First-principles data

Crystal	Symmetry	Method	Remark	Result
Au4Ag4Sr3	Immm	DFT (r2SCAN)	-	formation energy per atom -0.49 eV atom⁻¹
Ag2HfTeO6	R3	DFT (r2SCAN)	-	formation energy per atom -1.57 eV atom⁻¹
CdKSbBr6	P312	hybrid DFT (HSE06)	-	calculated energy band gap 3.65 eV
AgRhBa2	R3m	r2SCAN+rVV10	metallic, and in good metals electrons carry most of the heat	Pugh's ductility index (B/G) 4.25; vl 2.26 km s⁻¹; transverse speed of sound 0.96 km s⁻¹; average acoustic velocity 1.08 km s⁻¹; Debye temperature TD 96 K; amorphous limit of the lattice thermal conductivity 0.21 W/m-K
Nb3Sb3O13	Cm	DFT (r2SCAN)	-	E_above_hull 30 meV/atom; E_coh 5.60 eV atom⁻¹; ρ_calc 4.79 g/cm³; formation enthalpy with spin-orbit coupling -2.228 eV atom⁻¹
Mo6YSe4S4	P1	DFT (r2SCAN)	-	stiffness matrix element C24 15.2 GPa; stiffness matrix element C25 -10.3 GPa; stiffness matrix element C26 -7.8 GPa; stiffness matrix element C34 17.5 GPa; stiffness matrix element C35 -17.1 GPa; stiffness matrix element C36 -8.3 GPa
Rh9Co2Fe	P4/mmm	DFT (r2SCAN)	-	K0 249 GPa
HoNiB4	I4/mmm	DFT (r2SCAN)	-	K0 200 GPa